First-principles data

| Crystal | System | Method | Remark | Result |
|---|---|---|---|---|
| amidine formation on Ru(0001) via Me-amd(ad) + CH3CH2OH(ad) → HMe-amd(ad) + CH3CH2O(ad) | HMe-amd: N,N'-dimethylacetamidine, Me-amd: N,N'-dimethylacetamidinate | harmonic transition-state theory on optB88-vdW//rev-vdW-DF2 | the same calculation in rev-vdW-DF2 missed its lab check on barriers | log10 of the forward rate constant in s⁻¹ (200 °C, per site at unit coverages) 10.6; log10 of the forward rate constant in s⁻¹ (300 °C, per site at unit coverages) 10.8; log10 of the forward rate constant in s⁻¹ (400 °C, per site at unit coverages) 10.9; log10 of the backward rate constant in s⁻¹ (300 °C, per site at unit coverages) 9.7 |
| surface reaction NH3_ads → NH2_ads + H_ads on Mo(110) with 1.7 × 10¹⁴ cm⁻² of preadsorbed (CH3)3CN | periodic surface cell of 1.75 square nanometres | harmonic transition-state theory on RPBE//rev-vdW-DF2 | - | log10 of the forward rate constant in s⁻¹ (200 °C) 4.3; log10 of the forward rate constant in s⁻¹ (300 °C) 5.7; log10 of the forward rate constant in s⁻¹ (400 °C) 6.6; log10 of the backward rate constant in s⁻¹ (300 °C, per site at unit coverages) -0.9 |